According to PET-OMat-S+D3(BJ) (machine-learned potential), InSbSeTe2 [R3m, #160] has an incompressibility of 33 GPa.